Simulation summary

DFT-r2SCAN gives Ca3Ni4Ga4 (space group I-43m) a calculated band gap of 0.00 eV.
DFT-HSE06 gives tetragonal NaNbO3 (space group P4/mbm) a calculated band gap of 3.01 eV. Measurements on NaNbO3 (Pbcm) find a band gap of 3.48 eV.
DFT-HSE06 gives Sc4GeAs2S (space group P2/m) a calculated band gap of 0.00 eV.
r²SCAN+rVV10 gives Zr2BBr2 (space group R-3m) a calculated band gap of 0.00 eV.
DFT-HSE06 predicts that KNa2SbSe4 (space group I-42m) has a calculated band gap of 2.41 eV.
DFT-r2SCAN gives RbY(SO4)2 (space group P-3) a calculated band gap of 6.48 eV.
DFT-HSE06 predicts that C16H20CuN4O6 (space group P-1) has a calculated band gap of 3.51 eV.
DFT-HSE06 predicts that CsAgHfS3 (space group P21/m) has a calculated band gap of 1.81 eV.
DFT-HSE06 predicts that LaScMgSn2 (space group I-4m2) has a calculated band gap of 0.00 eV.
DFT-r2SCAN predicts that PdGa6Al (space group C2/m) has a calculated band gap of 0.00 eV.
DFT-HSE06 predicts that Ti3V2Sb(PO4)6 (space group R3) has a calculated band gap of 1.65 eV.
DFT-r2SCAN gives Ac(OH)S (space group P3m1) a calculated band gap of 2.50 eV.
r²SCAN+U gives CuFeRhO4 (space group P4122) a calculated band gap of 0.27 eV.
DFT-HSE06 gives Ba2Zn2F9 (space group Pnma) a calculated band gap of 0.18 eV.
DFT-HSE06 predicts that NH4CdPO4·H2O (space group Pnma) has a calculated band gap of 5.27 eV.
DFT-HSE06 predicts that BeHBr (space group Cmc21) has a calculated band gap of 6.03 eV.
DFT-HSE06 predicts that NaCeMoO4 (space group Imma) has a calculated band gap of 1.94 eV.
DFT-HSE06 predicts that RaCoF6 (space group P-1) has a calculated band gap of 3.78 eV.
DFT-HSE06 gives C6H6CuN2O4 (space group C2/c) a calculated band gap of 4.14 eV.
DFT-HSE06 gives RbZn2SbH2 (space group Cmcm) a calculated band gap of 2.23 eV.
DFT-HSE06 gives CuScSnTe2Se (space group Cmcm) a calculated band gap of 1.29 eV.
DFT-HSE06 predicts that Cd2Mn(PO4)2 (space group P-1) has a calculated band gap of 3.33 eV.
DFT-HSE06 gives Cu3(CO3)2(OH)2 (space group P21/c) a calculated band gap of 3.85 eV.
DFT-HSE06 predicts that Sr2YPuO6 (space group P21/c) has a calculated band gap of 3.11 eV.
DFT-HSE06 predicts that Cs2Mn(AsO4)(CO3) (space group P21/m) has a calculated band gap of 3.52 eV.
DFT-HSE06 predicts that BaNi3Au2 (space group P6/mmm) has a calculated band gap of 0.00 eV.
DFT-HSE06 predicts that InSn2Br5 (space group I4/mcm) has a calculated band gap of 2.80 eV.
DFT-HSE06 predicts that BaAlSiF (space group P4/nmm) has a calculated band gap of 0.00 eV.
DFT-HSE06 predicts that CaMn3V4O12 (space group C2/m) has a calculated band gap of 0.00 eV.
DFT-HSE06 predicts that Rb2PbPuBr8 (space group P2/m) has a calculated band gap of 1.09 eV.
DFT-r2SCAN gives RbDy2CuS4 (space group Cmcm) (remark: 4f levels left out) a calculated band gap of 1.21 eV.
r²SCAN+U predicts that Eu3MnO6 (space group R-3) has a calculated band gap of 0.00 eV.